Compound; Space group; Functional; Result; experiment
monoclinic Ga2S3; Cc; PBE+D3; maximum phonon frequency at Γ with the non-analytical term correction 417 1/cm; Ga2S3 (γ, F-43m): zone-centre LO phonon = 10.8 THz (298 K, infrared reflectivity)
3R-indium monoselenide; -; GGA-PBEsol; "length of lattice vector a 4.008 Å; unit cell dimension c 25.295 Å"; a = 4.015 Å (rhombohedral)